Calculated properties

Task: estimate the PBEsol at r²SCAN's lattice result for C_{Si}-Hf_{Si} in beta-silicon nitride (defect charge +1, C1 point symmetry).
Answer: interatomic distance d_C–N from the defect C, averaged over 3 adjacent N atoms 1.371 Å

Task: estimate the PBEsol result for KGa (Pnma) (crystal structure from r²SCAN, cell edges b, c, a in order of increasing length).
Answer: product of bulk resistivity and electron mean free path for current along a, with constant mean free path 255 ×10⁻¹⁶ Ω m², resistivity–mean free path product for transport along b, constant-λ approximation 19.4 ×10⁻¹⁶ Ω m², ρλ along the c axis at constant λ 239 ×10⁻¹⁶ Ω m² and ρ0λ from the directionally averaged conductivity in the constant-mean-free-path approximation 50.2 ×10⁻¹⁶ Ω m²

Task: estimate the ωB97X-D3(BJ) result for gaseous Sr(OH)2 (name: dihydroxostrontium).
Answer: zero-point energy 0.668 eV, lowest harmonic frequency 68 cm⁻¹ and highest vibrational frequency in the harmonic approximation 3981 cm⁻¹

Q: What does r²SCAN+rVV10 give for an inhibitor layer of pivalic acid (bound by tBuCOOH + OH* → C5H9O2* + H2O) on a-Al2O3 (7.2 OH/nm²) (1.11 nm² surface unit cell, packing density 0.9 molecules/nm²) (remark: one patch of a glass that a learned potential made; the slab has a lower form)?
A: The mean interatomic distance of the O-Al bonds to the surface is 2.04 Å, the mean Q_Bader of a molecule's largest adsorbed fragment is -0.89 e and the change in the surface-normal dipole moment per cell compared with the uninhibited surface, positive if its positive end is on the vacuum side is 0.41 e Å.

Q: What does r²SCAN+rVV10//rev-vdW-DF2 give for the elementary step SiICH3* → CH3* + SiI* over the Si termination of hexagonal MoSi2(10-11) (remark: not checked against measurements)?
A: The ΔrE for separately adsorbed species is -0.21 eV.

Q: What does PBEsol give for the bcc Mo(110) / 1 atomic plane of bcc Ta(110) / bcc Mo(110) junction (ordered bottom → top, strained ≤3.1%, close-packed directions in parallel) (remark: the same calculation in r2SCAN missed its lab check; an idealized interface)?
A: The work of adhesion Wad at the Ta/upper Mo interface is 6.24 J m-2.

Q: What does rev-vdW-DF2 give for SiClCH3(ads) on Ir(111)?
A: The q_Bader(ads) is 0.86 e, the ΔΦ_ads at an area of 1.03 nm² per adsorbate is -0.66 eV and the highest-frequency harmonic mode of the adsorbate is 3033 cm⁻¹.

Task: estimate the ωB97M-V/SMD//B3LYP-D4 result for TS1 for NH3-assisted Si–N hydrolysis of Si(OH)3-NHSiH3 (Si3N4 cluster model) in water (3 further explicit waters, etchant at 1 mol/L, associative path; at this point: Si-O forms).
Answer: Wiberg bond index (WBI) for the Si-N bond to the departing group 0.77, IAO partial charge of the central Si 1.85 e, IAO-derived partial atomic charge on the N being displaced -1.19 e and Si-O Wiberg bond order (forming bond) 0.21